First-principles data

1. bare GaN (10$\bar{1}$0) substrate, surface Ga atom (bonded to 3 N, and to N of the adsorbate; level with the adsorbate-free surface's top heavy atom; Ga-N 1.92 to 1.96 Å, Ga-adsorbate N 1.96 Å) beside intact adsorbed Sn(NMe2)4, areal coverage of 1.01 per square nanometer: r2SCAN on r2SCAN+rVV10 geometries ground-state q$_{Bader}$(Ga) 1.63 e, Bader charge of Ga with the core hole (hole charge included) 1.94 e
2. bare (010)-oriented β-Ga$_{2}$O$_{3}$ surface, surface Ga atom (bonded to 3 O, and to F of the adsorbate; 0.1 Å above the adsorbate-free surface's top heavy atom) beside reacted MoF6 (split into F4Mo (on Ga and O) and 2 × F (on Ga)), areal coverage of 0.73 per square nanometer: r2SCAN on r2SCAN+rVV10 geometries (remark: the surface is metastable, as it has a lower form; other products may be lower) ground-state q$_{Bader}$(Ga) 1.91 e, Bader charge of Ga with the core hole (hole charge included) 2.31 e
3. Ti2CN (I41/amd), Ga migration by the vacancy mechanism, an ordered alloy, on Ti's site, paired with a vacancy of Ti: r²SCAN Q$_{Bader}$(Ga), lowest-energy state 1.54 e, magnetic moment of the gallium atom in the minimum-energy configuration 0 Bohr magnetons, defect relaxation volume in the ground state -0.7 Å^3, shortest Ga-C distance in the lowest-energy state 2.06 Å, shortest Ga-N distance in the lowest-energy state 2.19 Å
4. Ga substituting for Ta in amorphous Cu$_{50}$Ta$_{50}$, mean across local environments, one per site: r²SCAN (remark: a learned potential made the glass) Bader charge on the Ga atom -0.35 e, Bader volume of Ga 15.6 Å^3, magnetic moment of Ga 0 Bohr magnetons, distance from Ga to its nearest neighbor 2.49 Å